Simulation summary

O segregated at the Σ9 (114)[1-10] symmetric tilt grain boundary in fcc Ir, solute concentration at the boundary of 1 atom/1.25 nm²; RPBE (remark: the same calculation in r2SCAN missed its lab check); min E_seg vs. substitutional solute in bulk Ir (E_seg < 0: segregation favored): -1.37 eV
F at the Ir(111)/TiN(111) coincidence interface with Ti-terminated TiN, substituting on the most open Ir site, one solute atom per 1.02 nm², matched at 16:13 surface cells, rotated by 13.9°, TiN strained by 0.8% and 0.8%; r2SCAN (remark: not checked against measurements; an idealized interface, with no sites tried inside the TiN; the solute relaxes over 1 Å off that site); segregation energy ΔE_seg from a bulk Ir substitutional site (negative if bound): -2.70 eV